We ran optB88-vdW//rev-vdW-DF2 on the reaction WOCl<sub>4</sub>(g) + 1/2 CH<sub>3</sub>CH(CH<sub>3</sub>)OH(g) → W(s) + 3/2 CO(g) + 4 HCl(g), per W atom deposited (remark: this method missed its lab check, putting depositions too far uphill) and found that its reaction energy from total electronic energies is 4.60 eV, its free energy change of the reaction at 200 °C, 1 bar of each gas is 1.45 eV, its free energy change of the reaction at 300 °C, 1 bar of each gas is 0.90 eV and its free energy change of the reaction at 400 °C, 1 bar of each gas is 0.34 eV. When a surface Si atom (bonded to 3 N, and to Cl of the adsorbate; 0.2 Å below the adsorbate-free surface's top heavy atom; one of 2 alike) beside reacted Si2Cl6 (split into Cl4Si2 (on N and Si) and 2 × Cl (on Si)) on clean β-Si<sub>3</sub>N<sub>4</sub>(0001) surface (surface coverage 0.67 nm⁻²) is calculated with r2SCAN on r2SCAN+rVV10 geometries (remark: the surface is metastable, as it has a lower form; other products may be lower), the net Bader charge of the silicon atom in the ground state is 3.04 e and the Bader charge of Si with the core hole (hole charge included) is 2.85 e. When substitutional N on the O site (NO) in β-gallia (q = +1, 3-coordinate O site, point group Cs) is calculated with r²SCAN, the N–O bond length at the defect is 1.559 Å and the total magnetic moment (spin contribution) is 0 μ_B. We ran RPBE on S diffusion along the Σ13 (431)[-111] symmetric tilt grain boundary in fcc Cu (remark: the same calculation in r2SCAN missed its lab check) and found that its energy of S in the substitutional position above its ground-state configuration there is 0.00 eV, its relative energy of the substitutional S–vacancy pair on Cu sites, referenced to the most stable S state there is 0.13 eV and its ΔE of the S interstitial or interstitialcy vs. the most stable S configuration there is 0.26 eV. When Si impurity in RhAl (rhodium aluminide) [#221] (chemical-potential range limited by precipitation of the pure elements or by vacancies forming spontaneously, without other compounds as competing phases) is calculated with optB86b-vdW on r2SCAN geometries (remark: the same calculation in r2SCAN missed its lab check; this route is in doubt), the activation energy for Rh-vacancy-mediated diffusion at equilibrium under Rh-rich conditions, referenced to the most stable site is 8.81 eV and the Al-rich equilibrium activation enthalpy of diffusion via V_Rh, with its most stable site as the zero of energy is 3.61 eV. When layered hexagonal (held flat) AlN with Si on 6.25% of the cation sites and compensating vacancies on 2.08% of the cation sites (clamped to the wurtzite phase's (0001) plane at -2% biaxial strain, one quasi-random Al44Si3N48 cell) is calculated with PBEsol (remark: not checked against measurements), the energy relative to the wurtzite film is 518.9 meV per formula unit. We ran r2SCAN molecular dynamics on one impact of a neutral 25 eV Ar atom on hydroxylated monoclinic-HfO<sub>2</sub>(-111) carrying 2.3 terminal and 2.3 bridging OH/nm², after 4.6/nm² substitutions of F for OH (normal incidence, aimed 0.1 Å from the highest Hf atom, on a line passing 1.88 Å from an F 0.6 Å above the top and 0.10 Å from an Hf 0.4 Å below the top, slab at 0 K, at the moment of greatest force on the projectile) (remark: the total energy wasn't well conserved; one trajectory, not a mean) and found that its E<sub>kin</sub> of the projectile is 1.19 eV. We ran DD-PBE0 on HSE06 geometries on the Hf–O complex (HfAl–ON) in AlN (aluminium nitride) (charge -1, spin 1/2, about Cs symmetry, nucleus: Hf with 1 O at 2.08 Å and 4 N at 2.09 to 2.84 Å, part of the defect and with the most spin) and found that its N↑ − N↓ in the atom's Voronoi cell is 0.405 electrons. When gaseous P(O)H2 (name: dihydridooxophosphorus) is calculated with binary-encounter-Bethe (BEB) theory on G0W0 levels//ωB97X-D3(BJ) (remark: this method missed its lab check), the peak total electron-impact ionisation cross-section is 5.66 Å². We ran PBEsol on an ordered alloy with Ag substituting for 1 of 16 Ru atoms in Ru (ruthenium metal) [#194] (neutral Ru<sub>15</sub>Ag supercell, space group P-6m2, uniaxial tension along [0001], all other stress components relaxed) (remark: not checked against measurements; earlier instabilities weren't tested; the pure host has one before its peak) and found that its theoretical tensile strength, taken at the first true-stress peak is 34.7 GPa, its critical engineering strain ε<sub>c</sub> at peak tensile stress is 15 % and its change in ideal tensile strength relative to the pure host is -27.2 %. We ran PBE0-D3(BJ)//ωB97X-D3(BJ) on the gas-phase dissociative ionization e⁻ + MnCp(CO)2(PH3) → MnCp(CO)2 + PH3⁺ + 2 e⁻ (remark: not checked against measurements; the double hybrid and the other functionals disagree; a ground state's spin is unsure) and found that its thermodynamic threshold (T = 0 K) is 11.18 eV. We ran r2SCAN+rVV10 on KTaO<sub>3</sub> in its perovskite form ((111) film at 0% biaxial strain, space group Pm-3m, pseudocubic axes a ≤ b ≤ c) (remark: this method missed its lab check; r2SCAN+rVV10 missed a lab check of how strain shifts anatase's soft mode; the soft mode is very sensitive to the pseudopotentials) and found that its polar soft-mode frequency ω<sub>SM</sub> along a is 88 cm⁻¹, its soft-mode wavenumber along b is 88 cm⁻¹, its soft-mode frequency (E ∥ c) is 88 cm⁻¹, its fractional soft-mode contribution to ε<sub>ion</sub> along a is 0.96, its soft-mode fraction of the ionic dielectric constant along b is 0.96 and its soft-mode dielectric strength normalised to the sum over all polar phonons (E ∥ c) is 0.96.